First-principles data

When ordered SrBr0.5I1.5 [P3m1, no. 156] is calculated with PBE+D3(BJ), the elastic constant C13 is 8.84 GPa, the elastic constant C33 is 15.27 GPa, the elastic constant C44 is 5.65 GPa and the Poisson's ratio (Hill average) is 0.293.